First-principles data

Q: What does PBEsol on HSE06 geometries give for B on Si's site next to Ga on Si's site in diamond cubic Si [Fd-3m] (charge -1, spin 1/2, about C3v symmetry, nucleus: Ga with 1 B at 2.32 Å and 3 Si at 2.42 to 2.43 Å, part of the defect, 2.32 Å from the atom with the most spin) (remark: probably depends on the cell's size)?
A: The Voronoi atomic spin population ρ is 0.064 electrons.

Q: What does r²SCAN on HSE06 geometries give for a Fe interstitial defect (Feᵢ) in 4H-silicon carbide (4H polytype, charge 0, spin 1, about C3v symmetry, nucleus: Si with 4 C at 1.84 to 1.88 Å, 3.67 Å from the atom with the most spin)?
A: The Voronoi atomic spin population ρ is 0.016 electrons.